Ga3AlNSb2As in Pm; HISS; density of states N(E) averaged over approximately EF ± 0.4 eV: 0.044 states/eV per atom; mixing energy relative to Ga3AlNAs3 and Ga3AlNSb3 in the Pm structure: -6.994 meV per atom
tetragonal InZnY2 in #139; BEEF-vdW; volume: 25 Å^3/atom
trigonal SnAs4Se7 in #164; rVV10; lowest optical phonon frequency at Γ (imaginary shown as negative): -41.28 cm^-1
Y3Au2 in Cmmm; DFT-PBEsol; lowest optical phonon frequency at Γ (imaginary shown as negative): 61.02 cm^-1; electron-phonon coupling parameter: 0.672; average distance an electron travels between collisions at room temperature: 2.880 nm